Computed values

Q: What does r²SCAN+rVV10 give for bare Cu(111) following fluorine adsorption, 18.2 × 10¹⁴ cm⁻² F added (A = 0.66 nm² per surface cell) (remark: a rebuilt layer, which a real surface needn't reach; from a provisional projection)?
A: The ⟨ICOHP⟩ of intact Cu–Cu back bonds, before modification, surface Cu sites taking up 1 added F is -0.85 eV and the bond-averaged ICOHP for intact back bonds from surface Cu with 1 added F to neighboring Cu, after modification is -0.83 eV.